## Ac1 O9 Os2 Tl3 [P-3m1, No. 164]
r2SCAN results
net magnetic moment μ: 0.00 μB/atom

## MnPt3Ga [C2/c]
r2SCAN results
net magnetic moment μ: 0.00 μB/atom

## Ba2 K3 S6 U1 [C2/m, No. 12]
r2SCAN+rVV10 results
net magnetic moment μ: 0.00 μB/atom

## V2AlC [R-3m]
r2SCAN results
net magnetic moment μ: 0.00 μB/atom